DFT results

HSE06 on r²SCAN geometries predicts that an O atom (bonded to 1 In, 1 Ga and 1 Zn; 3.48 Å from the defect) at an O vacancy holding one H (charge -1; as H on metal; the missing O was bonded to 1 In and 2 Zn; nearest metals In at 1.7 Å, Zn at 1.8 Å, Zn at 1.9 Å, Zn at 2.5 Å and Zn at 3.2 Å) in reduced-density amorphous InGaZnO4 (ρ = 5.24 g cm⁻³) (remark: such values missed their lab check; a learned potential made the glass; metals trap two of the electrons, and in HSE06 such forms are almost never as stable as charge +1) has a quadrupole coupling C_Q of ¹⁷O of 5.70 MHz.

HSE06 on r²SCAN geometries predicts that an O atom (bonded to 2 In, 1 Ga and 1 Zn; 3.61 Å from the defect) at interstitial H (charge -1; as a hydroxyl; nearest metals Zn at 2.3 Å, Zn at 2.4 Å, Ga at 2.7 Å, Zn at 2.7 Å and Ga at 2.7 Å) in amorphous InGaZnO_x (In/Ga/Zn molar ratio 2/2/1) (remark: such values missed their lab check; a learned potential made the glass; the structure isn't a minimum in HSE06; metals trap two of the electrons, and in HSE06 such forms are almost never as stable as charge +1) has a quadrupole coupling C_Q of ¹⁷O of -1.98 MHz.

LAK on r²SCAN geometries predicts that an O atom (bonded to 3 Ga at 1.87 to 2.06 Å) in Ga2O3 in the amorphous state (quenched, defect-free, sample ID 1) (remark: such values missed their lab check; a learned potential made the glass) has a quadrupole coupling C_Q of ¹⁷O of -4.05 MHz.

LAK on r²SCAN geometries gives an O atom (bonded to 4 In; 3.09 Å from the defect) at an O vacancy holding one H (charge -1; as H on metal; the missing O was bonded to 3 In; nearest metals In at 1.8 Å, In at 1.9 Å, In at 2.2 Å, In at 3.5 Å and In at 3.5 Å) in In2O3 in the amorphous state (remark: such values missed their lab check; a learned potential made the glass; it may ionize in a larger cell; metals trap two of the electrons, and in HSE06 such forms are almost never as stable as charge +1) a quadrupole coupling C_Q of ¹⁷O of -1.98 MHz.

LAK on r²SCAN geometries predicts that an O atom (bonded to 1 Ga and 2 Zn at 1.83 to 2.00 Å) in amorphous InGaZnO_x (In/Ga/Zn molar ratio 1/2/1) (quenched, defect-free, sample ID 4) (remark: such values missed their lab check; a learned potential made the glass) has a quadrupole coupling C_Q of ¹⁷O of 3.78 MHz.

r²SCAN gives an O atom (bonded to 1 Ga and 2 Zn; 1.73 Å from the defect) at interstitial H (charge +1; as a hydroxyl; nearest metals Ga at 2.4 Å, Ga at 2.6 Å, Zn at 2.6 Å, Zn at 2.6 Å and Zn at 2.6 Å) in amorphous ternary oxide containing gallium and zinc in a mole ratio of 1 to 1 (remark: such values missed their lab check; a learned potential made the glass; includes a lasting rearrangement of the glass) a quadrupole coupling C_Q of ¹⁷O of 3.94 MHz and a field-gradient asymmetry η of 0.53.

r²SCAN gives an O atom (bonded to 2 In, 1 Ga and 1 Zn at 1.94 to 2.25 Å) in amorphous InGaZnO_x (In/Ga/Zn molar ratio 1/3/2) (quenched, defect-free, sample ID 1) (remark: such values missed their lab check; a learned potential made the glass) a quadrupole coupling C_Q of ¹⁷O of 2.39 MHz and a field-gradient asymmetry η of 0.72.

LAK on r²SCAN geometries predicts that an O atom (bonded to 3 Ga at 1.84 to 1.95 Å) (the higher in coupling of 2 such) in amorphous In-Ga oxide (In:Ga = 1:5) (defect-free, quenched sample 2) (remark: such values missed their lab check; a learned potential made the glass) has a quadrupole coupling C_Q of ¹⁷O of 4.67 MHz.

HSE06 on r²SCAN geometries gives an O atom (bonded to 4 Zn at 1.92 to 1.97 Å) in amorphous Ga-Zn oxide (Ga:Zn = 1:5) (defect-free, quenched sample 2) (remark: such values missed their lab check; a learned potential made the glass; the sign means little, as η is near 1) a quadrupole coupling C_Q of ¹⁷O of 1.60 MHz.

HSE06 on r²SCAN geometries predicts that an O atom (bonded to 4 In; 2.55 Å from the defect) at an O vacancy holding one H (charge +1; as H on metal; the missing O was bonded to 4 In; nearest metals In at 2.0 Å, In at 2.4 Å, In at 2.5 Å, In at 2.6 Å and In at 3.2 Å) in amorphous ternary oxide containing indium and gallium in a mole ratio of 3 to 1 (remark: such values missed their lab check; a learned potential made the glass) has a quadrupole coupling C_Q of ¹⁷O of 3.77 MHz.

r²SCAN predicts that an O atom (bonded to 1 In and 3 Zn; 3.61 Å from the defect) (the higher in coupling of 2 such) at an O vacancy holding two H (charge +2; as one H on metal and a hydroxyl; the missing O was bonded to 1 In and 3 Zn; nearest metals Zn at 2.0 Å, Zn at 2.3 Å, Zn at 2.4 Å, In at 2.4 Å and Zn at 3.2 Å) in amorphous In-Zn oxide (In:Zn = 1:3) (remark: such values missed their lab check; a learned potential made the glass; the sign means little, as η is near 1) has a quadrupole coupling C_Q of ¹⁷O of 1.14 MHz and a field-gradient asymmetry η of 0.98.

r²SCAN gives an O atom (bonded to 1 In, 1 Ga and 1 Zn; 2.87 Å from the defect) at an O vacancy (charge +2; the missing O was bonded to 1 In and 3 Zn; nearest metals Zn at 2.2 Å, In at 2.3 Å, Zn at 2.5 Å, Zn at 2.5 Å and Zn at 3.4 Å) in amorphous InGaZnO_x (In/Ga/Zn molar ratio 3/1/2) (remark: such values missed their lab check; a learned potential made the glass) a quadrupole coupling C_Q of ¹⁷O of 5.64 MHz and a field-gradient asymmetry η of 0.54.

r²SCAN predicts that an O atom (of a hydroxyl; neighbours In at 2.23 Å (which has 6 O), In at 2.35 Å (6 O), In at 2.41 Å (6 O); H at 0.971 Å; 0.97 Å from the defect) at interstitial H (charge +1; as a hydroxyl; nearest metals In at 2.5 Å, In at 2.6 Å, In at 2.6 Å, In at 2.9 Å and In at 3.1 Å) in amorphous InGaZnO_x (In/Ga/Zn molar ratio 10/1/1) (remark: such values missed their lab check; a learned potential made the glass) has a quadrupole coupling C_Q of ¹⁷O of -6.45 MHz and a field-gradient asymmetry η of 0.42.

LAK on r²SCAN geometries predicts that an O atom (bonded to 1 In and 3 Zn; 2.69 Å from the defect) at an O vacancy holding two H (charge 0; as two H on metals; the missing O was bonded to 1 In and 3 Zn; nearest metals Zn at 1.8 Å, In at 2.1 Å, Zn at 2.1 Å, Zn at 2.6 Å and Zn at 3.5 Å) in amorphous InGaZnO_x (In/Ga/Zn molar ratio 1/1/2) (remark: such values missed their lab check; a learned potential made the glass) has a quadrupole coupling C_Q of ¹⁷O of -1.33 MHz.

r²SCAN gives an O atom (bonded to 2 In and 1 Zn; 3.51 Å from the defect) at an O vacancy (charge 0; the missing O was bonded to 3 In and 1 Zn; nearest metals Zn at 1.8 Å, In at 2.1 Å, In at 2.6 Å, In at 2.7 Å and Ga at 3.1 Å) in amorphous InGaZnO_x (In/Ga/Zn molar ratio 4/2/3) (remark: such values missed their lab check; a learned potential made the glass) a quadrupole coupling C_Q of ¹⁷O of 2.20 MHz and a field-gradient asymmetry η of 0.72.

r²SCAN predicts that an O atom (of a hydroxyl; neighbours In at 2.19 Å (which has 6 O), Zn at 2.24 Å (4 O), In at 2.27 Å (6 O); H at 0.991 Å; 0.99 Å from the defect) at interstitial H (charge -1; as a hydroxyl; nearest metals Zn at 2.1 Å, In at 2.5 Å, In at 2.5 Å, In at 2.6 Å and In at 3.2 Å) in amorphous In-Zn oxide (In:Zn = 5:1) (remark: such values missed their lab check; a learned potential made the glass; it may ionize in a larger cell; metals trap two of the electrons, and in HSE06 such forms are almost never as stable as charge +1) has a quadrupole coupling C_Q of ¹⁷O of -4.74 MHz and a field-gradient asymmetry η of 0.64.

LAK on r²SCAN geometries predicts that an O atom (bonded to 3 In; 3.18 Å from the defect) at interstitial H (charge -1; as H on metal; nearest metals Ga at 1.9 Å, In at 2.0 Å, Zn at 2.5 Å, In at 3.0 Å and In at 3.1 Å) in amorphous InGaZnO_x (In/Ga/Zn molar ratio 2/1/1) (remark: such values missed their lab check; a learned potential made the glass; usually not the lowest form at this charge) has a quadrupole coupling C_Q of ¹⁷O of 3.80 MHz.

LAK on r²SCAN geometries gives an O atom (bonded to 1 In and 3 Zn; 2.98 Å from the defect) at an O vacancy holding two H (charge +2; as one H on metal and a hydroxyl; the missing O was bonded to 4 Zn; nearest metals Zn at 2.0 Å, Zn at 2.3 Å, Zn at 2.3 Å, Zn at 2.3 Å and Zn at 3.5 Å) in amorphous InGaZnO_x (In/Ga/Zn molar ratio 1/1/4) (remark: such values missed their lab check; a learned potential made the glass) a quadrupole coupling C_Q of ¹⁷O of 2.55 MHz.

HSE06 on r²SCAN geometries predicts that an O atom (bonded to 1 In, 1 Ga and 2 Zn; 2.98 Å from the defect) at interstitial H (charge +1; as a hydroxyl; nearest metals Zn at 2.4 Å, Zn at 2.4 Å, In at 2.7 Å, In at 2.8 Å and In at 2.8 Å) in amorphous InGaZnO_x (In/Ga/Zn molar ratio 2/1/3) (remark: such values missed their lab check; a learned potential made the glass; the sign means little, as η is near 1) has a quadrupole coupling C_Q of ¹⁷O of 2.23 MHz.

r²SCAN predicts that an O atom (bonded to 3 In and 1 Ga; 3.00 Å from the defect) at an O vacancy holding two H (charge +2; as one H on metal and a hydroxyl; the missing O was bonded to 1 In and 2 Ga; nearest metals In at 2.0 Å, Ga at 2.2 Å, Ga at 2.2 Å, Ga at 3.2 Å and In at 3.3 Å) in amorphous ternary oxide containing indium and gallium in a mole ratio of 1 to 1 (remark: such values missed their lab check; a learned potential made the glass; the structure isn't a minimum in HSE06) has a quadrupole coupling C_Q of ¹⁷O of 3.02 MHz and a field-gradient asymmetry η of 0.38.

LAK on r²SCAN geometries gives an O atom (bonded to 1 In and 2 Ga at 1.91 to 2.16 Å) in amorphous ternary oxide containing indium and gallium in a mole ratio of 2 to 1 (quenched, defect-free, sample ID 2) (remark: such values missed their lab check; a learned potential made the glass) a quadrupole coupling C_Q of ¹⁷O of 3.71 MHz.

HSE06 on r²SCAN geometries predicts that an O atom (bonded to 2 In, 1 Ga and 1 Zn; 3.16 Å from the defect) at an O vacancy (charge 0; the missing O was bonded to 1 In and 3 Zn; nearest metals Zn at 1.5 Å, Zn at 1.6 Å, In at 2.0 Å, Zn at 3.1 Å and Ga at 3.6 Å) in amorphous InGaZnO_x (In/Ga/Zn molar ratio 2/1/2) (remark: such values missed their lab check; a learned potential made the glass) has a quadrupole coupling C_Q of ¹⁷O of -1.98 MHz.

LAK on r²SCAN geometries predicts that an O atom (bonded to 4 In; 3.33 Å from the defect) at interstitial H (charge +1; as a hydroxyl; nearest metals In at 2.6 Å, Zn at 2.6 Å, In at 2.7 Å, In at 2.9 Å and In at 3.0 Å) in amorphous In-Zn oxide (In:Zn = 1:1) (remark: such values missed their lab check; a learned potential made the glass; includes a lasting rearrangement of the glass) has a quadrupole coupling C_Q of ¹⁷O of -1.49 MHz.

r²SCAN with semicore states predicts that an O atom (bonded to 2 In and 1 Ga at 1.86 to 2.24 Å) in amorphous In-Ga-Zn oxide (In:Ga:Zn = 5:1:3) (defect-free, quenched sample 2) (remark: such values missed their lab check; a learned potential made the glass) has a quadrupole coupling C_Q of ¹⁷O of 4.37 MHz.